Simulation summary

When AgLa₃O₆ in #10 is calculated with GW (G0W0 from r2SCAN), the calculated E_g is 2.70 eV.
We ran HSE on cubic zirconium oxide in #225 and found that its calculated E_g is 5.02 eV. Measurements on it find a band gap of 5.8 eV (cubic fluorite, indirect).
We ran HSE on hanawaltite (Hg₇O₃Cl₂) (under biaxial strain of -1% in the (001) plane) and found that its calculated E_g is 1.94 eV.
We ran r2SCAN+D3(BJ) on Sn₄S₅Te₃ in #156 (uniaxial [11̄00] strain of +1%) and found that its calculated E_g is 0.00 eV.
We ran GGA-PBEsol on NiPt₇ in #225 (nonmagnetic calculation) and found that its calculated E_g is 0.00 eV.
We ran HSE06+D3(BJ) on C₁₆H₁₆N₂Se₄ in #2 (same cell size and shape as C₁₆H₁₆N₂S₄) and found that its calculated E_g is 2.08 eV.
We ran HSE on Rh₃IrZr₂ in #166 and found that its calculated E_g is 0.00 eV.
When calcium silicofluoride in #148 (uniaxial [0001] strain of -2%) is calculated with HSE, the calculated E_g is 9.82 eV.
We ran HSE on Mn2Fe5Ni in P4mm and found that its calculated E_g is 0.00 eV.
When CsCl-type calcium selenide is calculated with HSE, the calculated E_g is 1.57 eV. In experiments on CaSe (phase not stated), the band gap is 3.85 eV (2 K, indirect, X-Γ).
When InGa₄As₂Sb₃ in #44 is calculated with HSE, the calculated E_g is 0.48 eV.
When ZrSiC₂ in #156 (under biaxial strain of +0.75% in the (0001) plane) is calculated with revTPSS, the calculated E_g is 0.41 eV.
When IrRuSr₈O₁₂ in #148 is calculated with HSE, the calculated E_g is 0.85 eV.
We ran HSE on C₁₂H₁₄MnN₄O₁₄ in #2 (at 1.5 gigapascals) and found that its calculated E_g is 0.61 eV.
We ran HSE on Rb3KHg2Pb2 in Pm and found that its calculated E_g is 0.46 eV.
When perovskite thallium manganese fluoride is calculated with HSE, the calculated E_g is 4.38 eV.